Computed values

Q: What does dielectric-dependent range-separated hybrid r2SCAN give for hydrogen ad-atom on a free-standing GaSe sheet one layer thick?
A: The equilibrium charge state at midgap is 1 e, the q_max (stable charge states) is 1 e and the lowest stable charge state is -1 e.

Q: What does HSE06 on r2SCAN geometries give for an In atom (bonded to 5 O; 3.21 Å from the defect) at interstitial H (charge +1; as a hydroxyl; nearest metals Zn at 2.3 Å, Zn at 2.4 Å, Ga at 2.5 Å, Ga at 2.8 Å and In at 3.2 Å) in a-InGaZnO₄ (cooling rate 270 K/ps) (remark: such values missed their lab check, which had only other elements; a learned potential made the glass)?
A: The indium-115 quadrupolar coupling C_Q is 386 MHz.

Q: What does r2SCAN with semicore states give for an In atom (bonded to 5 O at 2.09 to 2.23 Å) in amorphous In-Zn oxide (In:Zn = 1:2) (defect-free, quenched sample 2) (remark: such values missed their lab check, which had only other elements; a learned potential made the glass)?
A: The indium-115 quadrupolar coupling C_Q is 221 MHz.

Q: What does PBEsol ΔSCF on r2SCAN+rVV10 geometries give for a surface N atom (bonded to 2 H, and to C of the adsorbate; accepting an H bond from N; 1.5 Å above the adsorbate-free surface's top heavy atom) beside reacted butanal (turned into C4H10NO (with NH2 from the slab, on Si)) on β-Si₃N₄ (0001) with surface densities of 6.0 nm⁻² for NH₂ and 6.0 nm⁻² for NH (0.67 nm⁻² coverage) (remark: its lab check passed, but had no case like this; other products may be lower)?
A: The binding energy Eb of the nitrogen 1s level with respect to the vacuum level of the surface without adsorbates (calibrated to one measured line) is 403.57 eV and the N 1s BE shift from the substrate signal is 3.01 eV.

Task: estimate the optB88-vdW//r2SCAN+rVV10 result for the reaction [C6H6N]* + Hf(OtBu)4 → OtBu* + [C6H6N]Hf(OtBu)3 (Hf(OtBu)4 = tetrakis(tert-butoxo)hafnium) at a full inhibitor layer of aniline (bound by aniline + OH* → C6H6N* + H2O; 4.2 per nm²), less one molecule per cell, on amorphous HfO₂ surface bearing 6.7 OH groups per nm² (slab cell with a surface area of 1.19 nm²) (remark: not checked against measurements; an unconfirmed saddle; one patch of a glass that a learned potential made).
Answer: apparent activation energy relative to the separated reactants 0.38 eV

Task: estimate the LDA result for HfO₂ in the monoclinic P21/c phase with cation-site fractions of 6.25% Gd and 3.12% Ce and a compensating O-site vacancy fraction of 1.56% (zero stress, one Hf₂₉Gd₂CeO₆₃ special quasirandom structure (SQS)) (remark: not checked against measurements).
Answer: energy referenced to the polar Pca21 structure -24.3 meV per formula unit

Q: What does r2SCAN + Landauer transport give for interstitial N at the Σ5(310)[001] STGB in CsCl-type RuAl (solute coverage of 1.18 nm⁻²) (remark: this method missed its lab check on pure metals' clean boundaries; may not be converged)?
A: The solute-induced increase in specific grain boundary resistance is 0.24 fΩ m², the resistance–area product (RA) is 2.63 fΩ m², the ⟨R⟩, average electron reflection probability is 77.5 % and the G/A (Landauer) is 0.2949 ×10¹⁵ S/m².

Q: What does harmonic transition-state theory on rev-vdW-DF2 give for the reaction MoHCp2* → MoH(Cp)* + (Cp)* on Mo(321) (remark: this method missed its lab check on barriers)?
A: The lg(k_fwd/s⁻¹) at 200 °C is 10.6, the lg(k_fwd/s⁻¹) at 300 °C is 11.0, the lg(k_fwd/s⁻¹) at 400 °C is 11.3 and the log10(k_rev/s⁻¹) at 300 °C, per site at unit coverages is 5.1.

Q: What does HSE06 give for F on O's site in rutile SnO2 (P42/mnm)?
A: The F–Sn nearest-neighbour bond length for charge +1 is 2.20 Å and the off-center displacement of F (charge state +1) is 0.02 Å.

Task: estimate the B2GP-PLYP-D3(BJ)//ωB97X-D3(BJ) result for the gas-phase dissociative electron attachment e⁻ + MoF3Cl → MoF2Cl + F⁻ (remark: not checked against measurements).
Answer: minimum energy thermochemically required for the reaction at 0 K 1.22 eV

Task: estimate the r2SCAN result for interstitial C at the coincidence interface of C54 TiSi2(001) with Si-terminated 3C-SiC(111) (most stable interstitial site, one solute atom per 0.59 nm², matched at 3:7 surface cells, rotated by 10.7°, SiC strained by 1.6% and 1%, with a the shortest axis and c the longest) (remark: not checked against measurements; an idealized interface, with no sites tried inside the SiC).
Answer: E_seg relative to a bulk TiSi₂ interstitial site (negative = bound) -1.90 eV

Task: estimate the r2SCAN+rVV10 result for tricarbonyl(2,3-dimethylbutadiene)ruthenium adsorbed on a full inhibitor layer of (dimethylamino)trimethylsilane (bound by SiMe3(NMe2) → SiC5H14N* + ½ H2; 1.9 per nm²) on Ru (0001), bare (slab cell with a surface area of 1.57 nm²) (remark: not checked against measurements; it binds more strongly between the inhibitors).
Answer: molecular ΔE_ads (negative for binding) -0.56 eV

Task: estimate the ωB97X-D3(BJ) result for the exit-channel complex of the gas-phase CrO₂Cl₂ + AlH₃ → CrH(O)₂Cl + AlH₂Cl ligand exchange (S = 0).
Answer: entropy relative to the separated reactants at 298 K and 1 bar -134.5 J/(mol K), Cr–Al bond length (additional bond between the reactants) 2.81 Å, Cr-Al MBO (additional reactant–reactant bond) 0.27, Cr–H bond length (additional bond between the reactants) 1.65 Å, Cr-H MBO (additional reactant–reactant bond) 0.54 and Cl–Al bond length (additional bond between the reactants) 2.19 Å

Q: What does r2SCAN + a Boltzmann size-effect model give for L10 PtZn (P4/mmm) (J ∥ [010] on (100), single crystal, Fuchs-Sondheimer-type diffuse surfaces with p = 0) (remark: not checked against measurements; its bulk resistivity comes from a calculation that missed its lab check)?
A: The ρ_film (5 nm, 295 K) is 20.3 μΩ-cm, the ρ_film (10 nm, 295 K) is 12.4 μΩ-cm and the ρ_film (20 nm, 295 K) is 8.03 μΩ-cm.

Q: What does ωB97M-V//ωB97X-D3(BJ) give for the gas-phase dissociative electron attachment e⁻ + AlMe2Cl → AlMe2⁻ + Cl (remark: not checked against measurements)?
A: The minimum energy thermochemically required for the reaction at 0 K is 4.44 eV.

Task: estimate the HSE06 result for Bi_W in 2H-WSe₂ (each chemical potential set to the energy per atom of the pure element) (remark: a lower state may be missing; a hybrid suits this metal reservoir poorly; not checked against measurements).
Answer: ΔHf (EF = E_VBM + Eg/2) 5.07 eV, thermodynamically stable charge state at EF = E_VBM + Eg/2 -1 e, defect formation energy of the 0 charge state for EF at the valence band edge 5.28 eV and defect formation energy of the -1 charge state for EF at the valence band edge 5.82 eV

Q: What does detailed balance with unit sticking on RPBE//rev-vdW-DF2 give for Al(CH3)2F adsorbed on Rh(211) (remark: the same calculation in rev-vdW-DF2 missed its lab check on binding energies; some starts fell apart, so it may be short-lived)?
A: The log10 of the rate constant for desorption in s⁻¹ at 200 °C is 4.2, the log10 of the rate constant for desorption in s⁻¹ at 300 °C is 6.4 and the log10 of the rate constant for desorption in s⁻¹ at 400 °C is 8.0.

Q: What does harmonic transition-state theory on r2SCAN+rVV10//rev-vdW-DF2 give for Cl atom transfer from adsorbed MoOCl to the Si-terminated Mo₃Si(110) surface, leaving MoO* (remark: the same calculation in rev-vdW-DF2 missed its lab check on barriers)?
A: The lg(k_fwd/s⁻¹) at 200 °C is 2.0, the lg(k_fwd/s⁻¹) at 300 °C is 3.8, the lg(k_fwd/s⁻¹) at 400 °C is 5.1 and the log10(k_rev/s⁻¹) at 300 °C, per site at unit coverages is 10.6.

Q: What does HSE06 ΔSCF on r2SCAN geometries give for an O atom (of a hydroxyl; neighbours Zn at 2.03 Å (which has 4 O), In at 2.25 Å (6 O), In at 2.33 Å (6 O); H at 0.971 Å; 0.97 Å from the defect) at interstitial H (charge +1; as a hydroxyl; nearest metals Zn at 2.4 Å, Zn at 2.6 Å, In at 2.7 Å, In at 2.9 Å and Zn at 3.0 Å) in amorphous indium gallium zinc oxide with an atomic ratio of In:Ga:Zn = 5:1:6 (remark: a learned potential made the glass; without the cell's charged background, about 0.2 eV higher per unit of positive charge)?
A: The O 1s binding energy relative to the average for oxygen in the defect-free film is 2.05 eV.

Task: estimate the transition-state theory on optB88-vdW//r2SCAN+rVV10 result for the reaction O-H* + MoOF4 → O-MoOF3* + HF at a full inhibitor layer of (dimethylamino)trimethylsilane (bound by SiMe3(NMe2) + H* → SiC3H9* + C2H7N; 2.7 per nm²), less one molecule per cell, on amorphous Al₂O₃ surface bearing 7.2 OH groups per nm² (10 Pa gas pressure, 1.11 nm² cell) (remark: not checked against measurements; one patch of a glass that a learned potential made; the slab has a lower form; with estimated vibrations).
Answer: log10(net TOF / s⁻¹) at 250 °C, without competing reactions 4.2, log10(net TOF / s⁻¹) at 400 °C, without competing reactions 4.1 and log10(net TOF / s⁻¹) at 550 °C, without competing reactions 3.9

Task: estimate the r2SCAN+rVV10 result for MoOCl₄ on 4H-polytype SiC(0001) whose top Si atoms each carry one OH (undissociated, 1.02 molecules/nm²) (remark: the gap nearly closes, so it's sensitive to the cell and method; an idealized termination).
Answer: E_def,surf 0.02 eV, deformation energy of the adsorbate 0.00 eV, E_int between the deformed adsorbate and surface -0.60 eV, adsorption energy contribution from nonlocal vdW correlation -0.38 eV, change in zero-point energy upon adsorption 0.01 eV and highest harmonic ν̃ of the adsorbate 1058 cm^-1

Q: What does ωB97M-V/SMD//B3LYP-D4 give for the aqueous-phase oxidation of GaCl₂(H₂O)-SbH₂ (a model cluster for GaSb) with Br₂ at the Ga-Sb bond (3 more waters included explicitly, 1 mol dm⁻³ etchant, oxidation proceeds stepwise) (remark: this method missed its lab check; no saddle was found, so a constrained structure stands in for it; includes the metal's uptake of water; the metal may hold too few waters)?
A: The electronic energy of the first transition state relative to the separated reactants (Sb-Br forms and Br-Br breaks) is -46.9 kJ/mol and the electronic energy of TS2 (Sb–Br bond formation) relative to separated reactants is -217.5 kJ/mol.

Q: What does optB88-vdW//r2SCAN+rVV10 give for the reaction [C5H13O2Si]* + HfCl4 → Cl* + [C5H13O2Si]HfCl3* at a full inhibitor layer of trimethoxy(propyl)silane (bound by Si(nPr)(OMe)3 + H* → SiC5H13O2* + CH4O; 2.3 per nm²), less one molecule per cell, on hydroxylated m-ZrO₂(-111) with 4.5 bridging OH/nm² (slab cell with a surface area of 1.33 nm²) (remark: not checked against measurements)?
A: The apparent activation energy relative to the separated reactants is 0.15 eV and the activation energy from the adsorbed state is 3.19 eV.

Q: What does HSE06 ΔSCF on r2SCAN geometries give for the Mg_Si–S_O pair in alpha-quartz SiO₂ (charge 0, atom: Mg with 4 O at 1.85 to 2.20 Å, part of the defect) (remark: such values missed their lab check, which had only other elements; the frozen core may make Mg's shifts 10 to 20% too large)?
A: The Mg 2p XPS chemical shift vs. Mg on the Si site (q = -2) is 4.08 eV.

Q: What does r2SCAN give for the molecular O₂ interstitial defect in amorphous GaZnO (Ga/Zn = 1/5) (at a site next to a void, relaxing in charge state 0 to triplet O₂ with one O not bonded to any metal and the other bonded to Zn at 2.47 Å, Fermi level at the CBM, relative to O₂ gas) (remark: a learned potential made the glass; not checked against measurements, and a related check on crystals missed; without dispersion; one site in one model; includes a lasting rearrangement of the glass)?
A: The charged-state formation energy (q = -2) is -0.76 eV.

Task: estimate the PBE0-D3(BJ)//ωB97X-D3(BJ) result for the gas-phase dissociation ZnMe(OSiH3) → Zn(OSiH3) + CH3 (remark: not checked against measurements).
Answer: bond dissociation energy (BDE) at 0 K 3.19 eV

Task: estimate the r2SCAN result for an O atom (bonded to 1 In and 3 Zn; 3.37 Å from the defect) at an O vacancy (charge +2; the missing O was bonded to 1 In and 2 Ga; nearest metals Ga at 2.6 Å, In at 2.7 Å, Ga at 2.8 Å, Zn at 3.3 Å and Ga at 3.3 Å) in amorphous indium gallium zinc oxide with an atomic ratio of In:Ga:Zn = 2:1:2 (remark: such values missed their lab check; a learned potential made the glass).
Answer: C_Q (e²qQ/h) of ¹⁷O -3.77 MHz and quadrupole asymmetry parameter η 0.55

Task: estimate the ωB97X-D3(BJ) result for gaseous Te(vinyl) (name: vinyltellurium).
Answer: Te–C distance (center to ligand) 2.069 Å

Task: estimate the HSE06 ΔSCF on r2SCAN geometries result for an O atom (neighbours Zn at 1.94 Å (which has 5 O), In at 2.10 Å (6 O), In at 2.19 Å (6 O), In at 2.27 Å (6 O)) in amorphous indium gallium zinc oxide with an atomic ratio of In:Ga:Zn = 4:1:1 (defect-free, melt-quenched sample 4) (remark: not checked against measurements; a learned potential made the glass).
Answer: O 1s binding energy relative to the average for oxygen in the defect-free film -0.39 eV

Task: estimate the r2SCAN + Boltzmann transport with a constant mean free path result for Ti2C (Fd-3m) (r2SCAN structure) (remark: this method missed its lab check; the bands' parts of the mean Hall coefficient nearly cancel, so unequal scattering could change even its sign).
Answer: 1/(e·abs(mean RH)) at 295 K 3.38 ×10²² cm⁻³ and Hall mobility at 295 K normalized to a 1 nm mean free path 0.769 cm²/(V s)

Task: estimate the PBEsol result for anatase TiO₂:Ba,H (1 Ba replacing Ti, 2 interstitial H, 16-formula-unit cell) (lowest-energy configuration found, relaxed to zero stress, space group C2, parent anatase axes with a ≤ b, single domain at 0 K and constant strain) (remark: the same calculation in r2SCAN+rVV10 missed its lab check).
Answer: mean zero-frequency dielectric permittivity ε(0) 39.9, static εr (E ∥ a) 44.6, static permittivity in the b direction 44.6 and static k value in the c direction 30.6

Task: estimate the scalar-relativistic r2SCAN result for an isolated pair of neutral H and Ge atoms (lowest electronic state found, positive if the Ge end is positive).
Answer: μ(R = 0.25 Å) 0.04 D, μ(R = 0.3 Å) 0.01 D, μ(R = 0.35 Å) -0.02 D, μ(R = 0.4 Å) -0.06 D, μ(R = 0.45 Å) -0.10 D and μ(R = 0.5 Å) -0.14 D